DFT results

When Ga replacing Ni (site 2 of 5) in Co₂Fe₄Ni₉Pt in #47 (11.1% Ga substitution) is calculated with GGA-PBEsol, the DOS within ~0.4 eV of EF is 0.905 states/eV per atom, the electron spin polarization in an energy window around EF is -55.70 %, the total spin magnetic moment of the cell is 18.88 Bohr magnetons and the maximum local spin moment is 2.887 Bohr magnetons.